Computed values

| Crystal | Space group | Theory | Result |
|---|---|---|---|
| LaGaBi2 | #191 | r²SCAN+rVV10 | bulk modulus 59 GPa |
| V5Si2P | #140 | DFT-r2SCAN | DOS(EF) 0.73 per eV per atom |
| KAsO3 | #60 | r²SCAN with spin–orbit coupling | spin splitting ΔEVB 0.00 meV; valence-band spin-splitting coefficient α 0.00 eV Å; spin splitting of the conduction band 0.00 meV; spin-splitting coefficient αCB 0.00 eV Å |
| Ra4SeS3 | #65 | r²SCAN+rVV10 | Se 4p electron count per atom (filled states) 5.5; Se 4p-band center vs. VBM (occupied states) -0.57 eV; S 3p electron count per atom (filled states) 5.5; S 3p-band center vs. VBM (occupied states) -0.69 eV |